First-principles data

With HSE06, we obtain for a C interstitial (C_i) in amorphous Al50N50 (remark: this method missed its lab check in oxides; a learned potential made the glass) a standard deviation over sites of the vertical charge transition level above the VBM, charge -2 to -1 of 0.43 eV and a standard deviation over sites of the vertical charge transition level above the VBM, charge -3 to -2 of 0.50 eV.
With HSE06, we obtain for Zr at the Si position (ZrSi) in amorphous Si40N40O20 (mean over sites) (remark: this method missed its lab check in oxides; a learned potential made the glass) an Et − EV, vertical transition -1 → 0 of 2.17 eV and a vertical charge transition level below the CBM, charge -1 to 0 of 2.55 eV.
Calculations on amorphous Zn79Ga12In9 oxide with r2SCAN (remark: a learned potential made the glass) yield a static relative permittivity εr of 11.949.
Calculations on amorphous 74.6ZrO2-14.5HfO2-3.6Al2O3-7.3BaO (mol%) with r2SCAN with HSE06's shift (remark: a learned potential made the glass) yield a computed Tauc bandgap Eg of 5.198 eV and a refractive index n at λ = 633 nm of 2.110.
With r2SCAN+rVV10, we obtain for amorphous 55Al2O3-45SiO2 (mol%) (remark: a learned potential made the glass) a mass per unit volume of 2.915 g cm⁻³, an elastic modulus (E) of 122.381 GPa, a ⟨CN_cation⟩ of 4.439, an average bond length of 1.767 Å and a formation energy of -3.111 eV per atom.
With r2SCAN+rVV10, we obtain for amorphous 66.7SiO2-19.3K2O-14Na2O (mol%) (remark: a learned potential made the glass) an isochoric specific heat capacity from harmonic phonons at 500 K of 0.939 J/g·K and an isochoric specific heat capacity from harmonic phonons at 600 K of 0.983 J/g·K.
With HSE06, we obtain for amorphous Si0.8Sc0.2O1.335N0.377 (remark: a learned potential made the glass) a computed electronic band gap taking tail states into account of 4.467 eV.
Calculations on amorphous 53.4La2O3-19Al2O3-27.6SiO2 (mol%) with r2SCAN (remark: a learned potential made the glass) yield a formation energy of -3.460 eV per atom.